r2SCAN gives Al₂ScZn (No. 40) an average volume per atom of 17 Å³/atom.

r²SCAN+rVV10 predicts that As₄La₃Sr (No. 13) has a mean net atomic charge of Sr from Bader analysis of 1.42 e, a mean net atomic charge of La from Bader analysis of 1.67 e and a mean net atomic charge of As from Bader analysis of -1.61 e.